First-principles data

formula; space group; system; method; remark; result; experiment
SnZnSbP; Cc, no. 9; -; r2SCAN+rVV10; -; "rigidity modulus 34 GPa; Young's modulus E 87 GPa"; -
ordered AlAs0.75P0.25; P-43m, no. 215; -; r2SCAN+rVV10; -; formation enthalpy -0.6 eV atom⁻¹; -
CrB-type tungsten monoboride (150); -; -; DFT (r2SCAN); -; work function 4.7 eV; -
rubidium trisulfide (Rb2S3); Cmc21, no. 36; (110) surface; r2SCAN+rVV10; -; IP 3.8 eV; -
MoCs2I6 (210); Fm-3m, no. 225; -; r2SCAN+rVV10; -; work function 5.5 eV; -
Mg4ZnO5; I4/m; -; G0W0 with the Bethe-Salpeter equation (from r2SCAN); -; "lowest direct exciton energy (G0W0+BSE) 6.53 eV; computed binding energy of the exciton associated with the optical gap 0.40 eV"; -
KZn4P3; R-3m; -; LAK; -; net magnetization 0.0 Bohr magnetons per atom; -
CaLiBr3; P21/m, no. 11; -; r2SCAN+rVV10; -; V/N 29 Å³/atom; -
β-MoSi2; P6222; -; DFT (r2SCAN); -; bulk modulus K 222 GPa; MoSi2 (I4/mmm): bulk modulus = 210 GPa
Mo2W2V7; C2/m, no. 12; -; r2SCAN+DMFT at 600 K with a fixed double counting, paramagnetic; -; "DMFT bandgap Eg in the PM phase 0.0 eV; mass enhancement m*/m from DFT+DMFT 1.20; Sommerfeld coefficient γ per formula unit from DMFT 34.9 mJ/(mol K²); largest single-axis instantaneous local moment from dynamical mean-field theory 1.87 Bohr magnetons; largest screened local moment along one axis from paramagnetic DMFT 0.30 Bohr magnetons"; -
yttrium ruthenate pyrochlore; -; -; DFT (r2SCAN); the magnetic order is undecided; net magnetization 0.0 Bohr magnetons per atom; -
MgNaAs; P4/nmm, no. 129; -; r2SCAN+rVV10; -; relative energy of the half-Heusler phase 82 meV/atom; -
Mn3Si2Se6; P-31c; (0001) surface; DFT (r2SCAN); -; surface formation energy 0.3 J/m^2; -
CaLa2Bi2; P4/mbm; (100) surface; DFT (r2SCAN); -; surface formation energy 0.7 J/m^2; -
Al2SbP; I-42d; -; diffusion Monte Carlo on cohesion (with LDA's fixed nodes, against r2SCAN); -; ΔE_coh (DMC − DFT) 0.01 eV atom⁻¹; -
ThFeCo4; P-6m2; (21-30) surface; DFT (r2SCAN); -; surface formation energy 1.9 J/m^2; -
PtCaGe2 (105); Immm, no. 71; -; DFT (r2SCAN); -; work function 3.9 eV; -
AlCo4Fe3; P4/mmm, no. 123; -; r2SCAN with spin-orbit coupling in second variation; -; r2SCAN m_orb at the site with the largest local moment 0.043 Bohr magnetons; -
ScAsO3 (10-11); R3m, no. 160; -; DFT (r2SCAN); -; surface formation energy 0.8 J/m^2; -
CoZr2Si2; C2/m, no. 12; -; DFT (r2SCAN); -; net magnetization 0.0 Bohr magnetons per atom; -
pyrite-type ZnSe2; Pa-3; -; r2SCAN+rVV10; -; "rigidity modulus 33 GPa; Young's modulus E 86 GPa"; -
nickel niobate (NiNb2O6); P42/mnm, no. 136; -; hybrid DFT (HSE06); -; computed direct band gap 3.64 eV; NiNb2O6 (columbite-type orthorhombic, Pbcn): band gap = 2.2 eV
NiHf2P (111); P21/m, no. 11; treated as non-magnetic; DFT (r2SCAN); -; surface formation energy 1.9 J/m^2; -
SrAl2S4; Fddd; -; DFT (r2SCAN); -; computed VBM–CBM gap 4.2 eV; -
Hg4SeS3; Pmn21; -; r2SCAN+rVV10; -; bulk modulus K 56 GPa; -
RhLaSb; Pnma, no. 62; -; DFT (r2SCAN); -; "rigidity modulus 38 GPa; Young's modulus E 100 GPa"; -
Sn2Ba3; P4/mbm, no. 127; -; DFT (r2SCAN); -; V/N 43 Å³/atom; -
BaCa2O3; P-3m1; -; DFT (r2SCAN); -; "mass per unit volume 4.58 g cm⁻³; E_compound − E_competing phases 88 meV/atom; cohesive energy Ec 5.43 eV atom⁻¹"; -
Ga3FeTc2; P4/mmm, no. 123; -; DFT (r2SCAN); -; "highest magnetic moment on any atom 2.75 Bohr magnetons; Js 0.00 T; absolute value of the spin polarization at EF 0.00 %; energy of the lowest non-ferromagnetic order relative to the ferromagnetic state -23 meV per magnetic atom"; -
tetraarsenic tetrasulfide (As4S4); C2/c, no. 15; -; DFT (r2SCAN); -; r2SCAN electronic dielectric constant 5.75; -
SrCa2(CO3)3; P31c; (0001) surface; DFT (r2SCAN); -; surface formation energy 0.7 J/m^2; -
Ru2YSi2; I4/mmm, no. 139; treated as non-magnetic; DFT (r2SCAN); -; net magnetization 0.0 Bohr magnetons per atom; -